TlTbP2Se6 [P21] by r²SCAN+rVV10 and r²SCAN → elastic constant (C46) 1.7 GPa